Task: estimate the HSE06 result for the Σ3 [1-10] asymmetric tilt CSL boundary joining the (55-7) and (-1-13) planes in diamond-cubic silicon (remark: from thin grains and few k-points, so it can be tenths of an eV off; a lower structure may exist; the boundary was relaxed in a higher electronic state).
Answer: theoretical bandgap 0.91 eV, E_HOMO − E_VBM,bulk -0.08 eV and lowest unoccupied level relative to the bulk conduction band minimum -0.30 eV

Q: What does HSE06 give for the Σ5 (210)[001] symmetric tilt grain boundary in rock-salt MgO (remark: from thin grains and few k-points, so it can be tenths of an eV off)?
A: The theoretical bandgap is 5.22 eV, the E_HOMO − E_VBM,bulk is 0.02 eV and the lowest unoccupied level relative to the bulk conduction band minimum is -1.29 eV.

Q: What does HSE06 on r2SCAN geometries give for an ordered alloy formed by replacing 1 out of every 2 Ge atoms with Si in Ge (No. 227) (neutral GeSi cell of symmetry F-43m, in shear on (111) along [11-2], other stresses relaxed) (remark: on a coarse k-mesh that may miss the band edges)?
A: The band gap at the r2SCAN peak stress (highest occupied to lowest unoccupied level, zero if the solute adds carriers) is 0.00 eV.

Q: What does HSE06 on r2SCAN geometries give for the aluminum nitride AlN (No. 186) (wurtzite structure, in uniaxial strain normal to (0001), lateral lattice held) (remark: on a coarse k-mesh that may miss the band edges)?
A: The E_g at the highest stress reached with r2SCAN is 3.80 eV.

Q: What does r2SCAN give for Si3N4 (No. 176) (β-Si3N4-type structure, in uniaxial strain normal to (10-10), lateral lattice held) (remark: on a k-mesh that may miss the band edges)?
A: The theoretical bandgap under a tensile strain of 15% is 2.80 eV, the theoretical bandgap under a tensile strain of 18% is 2.18 eV, the theoretical bandgap under a tensile strain of 19.5% is 1.90 eV, the theoretical bandgap under a tensile strain of 20.2% is 1.78 eV, the theoretical bandgap under a tensile strain of 21% is 1.72 eV and the theoretical bandgap under a tensile strain of 21.8% is 1.58 eV.

Q: What does r2SCAN give for the gallium arsenide GaAs (No. 216) (in uniaxial strain normal to (100), lateral lattice held) (remark: on a k-mesh that may miss the band edges)?
A: The theoretical bandgap under a tensile strain of 33% is 0.00 eV, the theoretical bandgap under a tensile strain of 36% is 0.00 eV, the theoretical bandgap under a tensile strain of 39% is 0.00 eV and the theoretical bandgap under a tensile strain of 42% is 0.00 eV.

Task: estimate the r2SCAN result for cleavage fracture on (100) planes in hafnium oxide HfO2 (No. 14) (baddeleyite structure, axes a < b < c, β = 100°, cut between atomic planes 0.72 Å apart, with O outermost on both sides) (remark: on a k-mesh that may miss the band edges).
Answer: theoretical E_g with the two halves rigidly pulled apart by 1.4 Å 3.33 eV, theoretical E_g with the two halves rigidly pulled apart by 1.9 Å 3.30 eV, theoretical E_g with the two halves rigidly pulled apart by 2.6 Å 3.27 eV and theoretical E_g with the two halves rigidly pulled apart by 3.6 Å 3.24 eV

Q: What does r2SCAN give for the aluminum oxide Al2O3 (No. 167) (corundum-type structure, in tension along [10-10], other stresses relaxed) (remark: on a coarse k-mesh that may miss the band edges)?
A: The E_g at the highest stress reached with r2SCAN is 5.86 eV.